compound	space group	case	functional	remark	theoretical band gap E$_g$ [eV]
monoclinic Al$_8$Pt$_4$IrAg	P2/m	-	HSE06 hybrid DFT	-	0.00
Ba2OsN2	I4/mmm	-	DFT (PBEsol)	doubtful: the gap is so narrow that the bands may be crossed or inverted	0.06
tetragonal FeHfSi	P4/nmm	-	WC	-	0.00
monoclinic CrCoLi$_2$O$_4$	C2/m	+1% [001] uniaxial strain	DFT (PBEsol)	-	0.66